Simulation summary

Hf2Zr2Se7Te [Cm, no. 8] / r2SCAN+D3(BJ) / volume per atom: 26.2 Å³ per atom
MoWPt6Ge8 [R3, no. 146] / GGA-PBEsol / volume per atom: 15.4 Å³ per atom
SnH3Br [Cmc21, no. 36] / HSEsol / theoretical direct gap Eg,dir: 5.070 eV / hole conductivity effective mass (directional harmonic mean): 1.270 m₀
AgAl2S4 [P-42m, no. 111] / HSE06 hybrid DFT / volume per atom: 22.2 Å³ per atom